MgLa2Sn9 (space group P4/mmm) | HSE | density of states within about 0.4 eV of the Fermi level: 0.424 states/eV per atom
CdSe (space group P4_2/mnm), (001) slab, film 4.3 angstroms in thickness | DFT-LDA | ionization potential: 6.08 eV [expt.: CdSe (phase not stated): ionisation energy 6.62 eV (photothreshold)]
ZnPbS2 (space group P4/mmm) | SevenNet-l3i5 (machine-learned potential) | energy of mixing from PbS and ZnS in the Fm-3m structure: 172.1 meV/atom
TiPtSi (space group P6_3mc), Au incorporated on the Pt sublattice (Au(Pt)), substitution level 1/12 | vdW-DF2 | density of states within about 0.4 eV of the Fermi level: 0.596 states/eV per atom
post-titanite CaGe2O5, Au incorporated on the Ge sublattice (Au(Ge)) (6-fold site), substitution level 1/8 | HLE16 (remark: doubtful) | theoretical widest gap near the Fermi level: 1.311 eV
NaCuHf2Se5 (space group P2_1/m), Zn incorporated on the Cu sublattice (Zn(Cu)), substitution level 1/4 | TM (remark: doubtful: it includes the strain energy of another functional's geometry) | substitution energy: 0.17 eV
Cd5SSe4 (space group I-4m2) | Stillinger-Weber (force field) | lowest optical phonon at the zone centre (negative if imaginary): 55.79 cm⁻¹
B5N4As (space group Imm2), Cd incorporated on the B sublattice (Cd(B)) (next to 4 N), substitution level 1/25 | GFN1-xTB (tight binding) | density of states within about 0.4 eV of the Fermi level: 0.042 states/eV per atom
Sc3C (space group Immm) | GGA-PBEsol (remark: doubtful: it relaxed to a cell whose proportions differ from the given one's by over 8%) | volume: 18.9 Å³ per atom
CuAgB2C8N8 (space group F-43m) | GGA-PBEsol | onset of strong absorption (10 per μm): 3.249 eV | reflectance at 589 nm: 10.12 % | refractive index at 589 nm: 1.933 | extinction coefficient at 589 nm: 0.000 | refractive index at 193 nm: 2.012 | extinction coefficient at 193 nm: 0.082
LaPtAs (space group P6_3/mmc) | optB88-vdW | density of states within about 0.4 eV of the Fermi level: 0.367 states/eV per atom
Sc4ZrN4 (space group I4/m) | r2SCAN+SOC | density of states within about 0.4 eV of the Fermi level: 0.335 states/eV per atom
Ca3Mg2Au3 (space group P63/mcm), neutral Mg-on-Ca antisite, 32-atom cell, from the pure elements | GGA-PBEsol | defect formation energy: 0.42 eV
Ti2V3Cu (space group R-3m) | GGA-PBEsol | density of states within about 0.4 eV of the Fermi level: 1.179 states/eV per atom
Zn8SSeTe6 (space group Pmm2), neutral Zn vacancy (V(Zn)) (next to 1 S, 1 Se and 2 Te), 32-site supercell, all Δμ = 0 relative to the elemental phases | DFT-LDA (remark: doubtful: it includes the strain energy of another functional's geometry) | defect formation energy: 2.28 eV
AgCuNiSn (space group Ama2), (010) slab, film 4.5 angstroms in thickness | HSE (remark: doubtful: it includes the strain energy of another functional's geometry) | surface energy: 0.83 J/m²
ZrSb (space group Cmcm), (010) surface, 15.6 Å film | DFT-LDA (remark: doubtful: it includes the strain energy of another functional's geometry) | surface energy: 1.15 J/m²
fcc Rh, substitutional Zn atom (Zn(Rh)), substitution level 1/27 | r²SCAN | substitution energy: -0.39 eV
ZrTaMo2S8 (space group Pmm2) | BEEF-vdW | density of states within about 0.4 eV of the Fermi level: 0.527 states/eV per atom
CdZn7S6Se2 (space group Cm), As incorporated on the S sublattice (As(S)) (site 1 of 6), substitution level 1/12 | r²SCAN (remark: doubtful) | net spin moment of the cell: 0.333 μB | largest spin moment on one atom: 0.108 μB
Ru4Ni (space group Immm) | DFT-LDA (remark: doubtful: it includes the strain energy of another functional's geometry) | energy of formation: 0.13 eV per atom
CoNi3Mn4 (space group Im-3m) | GGA-PBEsol | energy of formation: 0.04 eV per atom
KNa2Cu3P2 (space group R-3m), Zn incorporated on the Cu sublattice (Zn(Cu)), substitution level 1/12 | r²SCAN | substitution energy: 0.54 eV
Pt8Ga (space group I4/mmm), (110) slab, film 11.7 angstroms in thickness | HSE | density of states within about 0.2 eV of the Fermi level: 0.702 states/eV per atom
MoPt6Ni5 (space group Immm), (001) slab, film 11.4 angstroms in thickness | GGA-PBEsol | net moment: 0.21 μB per atom
PdHg (space group P2_13) | r2SCAN+SOC | density of states within about 0.2 eV of the Fermi level: 0.385 states/eV per atom
TlO3Cl (space group R3m), (11-20) slab, film 6.0 angstroms in thickness | HSE | ionization potential: 7.34 eV
Ga8Sn (space group I4/mmm) | r²SCAN | volume: 19.1 Å³ per atom
LiCd2InTe4 (space group I-42m), Si incorporated on the In sublattice (Si(In)), substitution level 1/4 | r²SCAN | lattice constant a: 6.542 Å | lattice constant c: 12.73 Å | mean distance from the doped site to its 4 nearest neighbours: 2.678 Å | change in volume per atom: -0.894 %
CuAu3InSb (space group R3m) | PET-MAD-S 1.6 (machine-learned potential) | volume: 19.2 Å³ per atom
AuCu2Zn (space group Pmmm), (110) slab, film 17.4 angstroms in thickness | HSE | density of states within about 0.2 eV of the Fermi level: 0.243 states/eV per atom
In4SnO8 (space group C2/m), neutral In vacancy (V(In)) (4-fold site), 26-site supercell, all Δμ = 0 relative to the elemental phases | r²SCAN | defect formation energy: 8.97 eV